First-principles data

At the r2SCAN level, Na<sub>2</sub>LiTlI<sub>4</sub> [Cmmm, no. 65] (remark: doubtful: the cell and its end members may not have kept one structure) shows a formation energy referenced to the Cmmm phases of Na<sub>3</sub>TlI<sub>4</sub> and Li<sub>3</sub>TlI<sub>4</sub> of -9.648 meV atom⁻¹.